{"compound": "non-crystalline InGaZnO4", "system": "O atom (neighbours Ga at 1.85 Å (which has 4 O), In at 2.19 Å (6 O), In at 2.23 Å (6 O), In at 2.63 Å (6 O); 3.93 Å from the defect) at an O vacancy (charge +2; the missing O was bonded to 2 Ga and 1 Zn; nearest metals Ga at 2.3 Å, Zn at 2.4 Å, Ga at 2.4 Å, Ga at 3.1 Å and In at 3.5 Å), 1 eV broadening applied, energy calibrant: measured ZnO peak", "method": "r²SCAN with a full core hole", "remark": "such values missed their lab check; a learned potential made the glass", "O K-edge XAS peak position (5th of 5 peaks) [eV]": 546.2}